We ran r²SCAN on a hydrogen–vacancy defect pair (H_i–Va_Al) in cubic AlAs (charge 0, C3v symmetry, local vibrational mode: the highest of 2, mainly a stretch of As-H) (remark: the ground state's spin is unsure) and found that its v = 0 → 1 transition wavenumber in this mode's one-dimensional anharmonic potential is 2116 cm^-1, its first-overtone band position including anharmonicity is 4126 cm^-1, its anharmonic fundamental frequency with H replaced by D is 1527 cm^-1, its anharmonic H/D frequency ratio is 1.385 and its relative anharmonic shift from the harmonic wavenumber is -4.6 %.